{"formula": "N3 Sr2 W1", "sg": "C2/c", "xc": "r2SCAN", "DOS at E_F [per eV per atom]": 0.25}
{"formula": "In3 Mg2 Sr1", "sg": "Cmcm", "xc": "r2SCAN", "DOS at E_F [per eV per atom]": 0.33}
{"formula": "ordered Ba0.5Ca0.5Zn2", "sg": "Immm", "xc": "r2SCAN", "DOS at E_F [per eV per atom]": 0.62}
{"formula": "Ba2Ca3Zn2", "sg": "Cmmm", "xc": "r2SCAN", "DOS at E_F [per eV per atom]": 0.99}
{"formula": "La2 Rh1 Sn8", "sg": "P4/mmm", "xc": "r2SCAN", "DOS at E_F [per eV per atom]": 0.32}
{"formula": "Ti1 Zn2 Zr2", "sg": "Cmmm", "xc": "r2SCAN", "DOS at E_F [per eV per atom]": 0.94}
{"formula": "Nb3InC", "sg": "Cmcm", "xc": "r2SCAN", "DOS at E_F [per eV per atom]": 0.52}
{"formula": "Ga3 N3 Ti2 Zr4", "sg": "C2/c", "xc": "r2SCAN", "DOS at E_F [per eV per atom]": 0.38}
{"formula": "SrScAu2", "sg": "Fm-3m", "xc": "r2SCAN", "DOS at E_F [per eV per atom]": 0.81}
{"formula": "BaLa2TiO5", "sg": "Immm", "xc": "r2SCAN+U", "DOS at E_F [per eV per atom]": 0.031}
{"formula": "La6 Pd1 Rh2 Ru1", "sg": "R3", "xc": "r2SCAN", "DOS at E_F [per eV per atom]": 0.53}
{"formula": "Al4 Fe9 La1", "sg": "I4/mcm", "xc": "r2SCAN", "DOS at E_F [per eV per atom]": 0.64}
{"formula": "Al6 Ti1 V1", "sg": "P4/mmm", "xc": "r2SCAN", "DOS at E_F [per eV per atom]": 0.43}
{"formula": "La4Pd12In", "sg": "Im-3m", "xc": "r2SCAN", "DOS at E_F [per eV per atom]": 0.32}
{"formula": "SrPd2Ga3", "sg": "P6/mmm", "xc": "r2SCAN", "DOS at E_F [per eV per atom]": 0.49}
{"formula": "Cu3 La3 Zn8", "sg": "Immm", "xc": "r2SCAN", "DOS at E_F [per eV per atom]": 0.54}
{"formula": "ZrTi2Ni3PdAs4", "sg": "Pm", "xc": "r2SCAN", "DOS at E_F [per eV per atom]": 0.21}
{"formula": "C3 Nb2 P3 V4", "sg": "C2/c", "xc": "r2SCAN", "DOS at E_F [per eV per atom]": 0.43}
{"formula": "Nb2Co3Rh3", "sg": "Pmmm", "xc": "r2SCAN", "DOS at E_F [per eV per atom]": 0.54}
{"formula": "Os3 Si5 Tb2", "sg": "P4/mnc", "xc": "r2SCAN", "DOS at E_F [per eV per atom]": 0.26}
{"formula": "Ag6 Ba2 In1", "sg": "P-3m1", "xc": "r2SCAN", "DOS at E_F [per eV per atom]": 0.42}
{"formula": "Y3Ni3Ga", "sg": "Cmcm", "xc": "r2SCAN", "DOS at E_F [per eV per atom]": 0.72}
{"formula": "Ca3 Ga3 Ge2", "sg": "Cmcm", "xc": "r2SCAN", "DOS at E_F [per eV per atom]": 0.29}
{"formula": "Ag5 Mn1 Te6", "sg": "C2/m", "xc": "r2SCAN+rVV10", "DOS at E_F [per eV per atom]": 0.49}
{"formula": "B2 Ni2 Ta1", "sg": "Cmc21", "xc": "r2SCAN", "DOS at E_F [per eV per atom]": 0.48}
{"formula": "Ag1 Au3 In4 La2", "sg": "P-4m2", "xc": "r2SCAN", "DOS at E_F [per eV per atom]": 0.54}
{"formula": "Fe1 Mn1 V6", "sg": "P4/mmm", "xc": "r2SCAN", "DOS at E_F [per eV per atom]": 0.78}
{"formula": "In9 Mg3 Pd2", "sg": "Immm", "xc": "r2SCAN", "DOS at E_F [per eV per atom]": 0.32}
{"formula": "LaAuSi", "sg": "P-6m2", "xc": "r2SCAN", "DOS at E_F [per eV per atom]": 0.72}
{"formula": "Ag1 S4 Sn1 Zr1", "sg": "Imma", "xc": "r2SCAN", "DOS at E_F [per eV per atom]": 0.31}
{"formula": "Pd2 Sb1 Sr1", "sg": "Pnma", "xc": "r2SCAN", "DOS at E_F [per eV per atom]": 0.33}
{"formula": "C1 Fe6 Mo6", "sg": "Fd-3m", "xc": "r2SCAN", "DOS at E_F [per eV per atom]": 0.72}